Computed values

magnesium hafnate (MgHfO3) (R-3) by r2SCANh → total magnetic moment per atom 0.00 μB/atom
B2 Fe3 (Pnma) by PBE → total magnetic moment per atom 0.86 μB/atom
Ca2 Fe1 O3 (P-3m1) by r2SCAN+U (remark: the magnetic order is undecided) → total magnetic moment per atom 0.67 μB/atom
Cu1 S4 Ta2 (Pmc21) by r2SCAN+rVV10 → total magnetic moment per atom 0.00 μB/atom
Mn1 O3 Rb3 (C2/m) by r2SCAN → total magnetic moment per atom 0.00 μB/atom
La2 Si4 Y1 Zr2 (Pc) by r2SCAN → total magnetic moment per atom 0.22 μB/atom
sodium cyanate (NaOCN) (Pmn21) by r2SCAN → total magnetic moment per atom 0.00 μB/atom
F6 K2 Th1 (P-62m) by r2SCAN+rVV10 → total magnetic moment per atom 0.00 μB/atom
Bi1 Br1 Ca1 O2 (P21/m) by r2SCAN+rVV10 → total magnetic moment per atom 0.00 μB/atom
CsCO2F (Cm) by PBE0 → total magnetic moment per atom 0.00 μB/atom
Ti3IrH4 (R32) by r2SCAN → total magnetic moment per atom 0.00 μB/atom
Ge1 Mg1 O6 Te1 (P312) by PBE → total magnetic moment per atom 0.00 μB/atom
NaNbB4 (Cmmm) by PBE → total magnetic moment per atom 0.00 μB/atom
As3 Cd2 I1 (C2/c) by r2SCAN → total magnetic moment per atom 0.00 μB/atom
Sr2(SeO3)(SeO4) (P-1) by r2SCANh → total magnetic moment per atom 0.00 μB/atom
Au1 Pt1 (P3m1) by r2SCAN → total magnetic moment per atom 0.00 μB/atom
K1 La2 Nb1 O6 (P21/c) by r2SCANh → total magnetic moment per atom 0.00 μB/atom
KMn2P2 (Pnma) by r2SCAN → total magnetic moment per atom 0.00 μB/atom
Li1 Mn1 Na1 O3 (C2/m) by r2SCAN+U (remark: the magnetic order is undecided) → total magnetic moment per atom 0.50 μB/atom
orthorhombic magnesium silicon nitride by PBE → total magnetic moment per atom 0.00 μB/atom
Al1 F5 Tl2 (Cmcm) by PBE → total magnetic moment per atom 0.00 μB/atom
Ba1 La2 Mn1 Se5 (I4/mcm) by r2SCAN+rVV10 → total magnetic moment per atom 0.00 μB/atom
Cu3 S3 Sc1 (C2/m) by r2SCAN → total magnetic moment per atom 0.00 μB/atom
Cu1 Li2 O3 (P3112) by r2SCAN → total magnetic moment per atom 0.17 μB/atom
Cd3 Se4 Tl2 (C222) by HSEsol → total magnetic moment per atom 0.00 μB/atom
defect chalcopyrite mercury indium selenide by r2SCAN+rVV10 → total magnetic moment per atom 0.00 μB/atom
Be2 H1 O4 V1 (P-3m1) by r2SCAN+rVV10 → total magnetic moment per atom 0.00 μB/atom
Mn1 Na1 Si1 (P4/nmm) by r2SCAN (remark: the magnetic order is undecided) → total magnetic moment per atom 0.00 μB/atom
Ag5 As1 I2 Se4 (Amm2) by r2SCAN+rVV10 → total magnetic moment per atom 0.00 μB/atom
Ag1 Cs2 F6 (I4/mmm) by r2SCAN (remark: the magnetic order is undecided) → total magnetic moment per atom 0.00 μB/atom
Ba2LaBiO6 (C2/m) by PBE → total magnetic moment per atom 0.00 μB/atom
LuMnV2O6 (Pmc21) by r2SCAN → total magnetic moment per atom 0.30 μB/atom